Calculated properties

Sc2In2GaN5 [Immm], (010) surface, 6.8 Å film by DFT-PBEsol => ionization potential 4.23 eV